With transition-state theory on PBEsol with r²SCAN+rVV10's prefactor, we obtain for a single Co adatom on the Al(111) surface alloy with 25 at.% Ag in the outermost layer (remark: not checked against measurements; the adatom is metastable, as it's lower once it enters or rearranges the surface; functionals disagree on its spin; the added element's arrangement is assumed; the prefactor is assumed, and may be tenfold off) a rate per path of exchange with a surface atom (25 °C) of 1.3e+06 s⁻¹, a rate per path of exchange with a surface atom (100 °C) of 2.5e+07 s⁻¹, a rate per path of exchange with a surface atom (250 °C) of 7.4e+08 s⁻¹ and a rate per path of exchange with a surface atom (400 °C) of 4.9e+09 s⁻¹.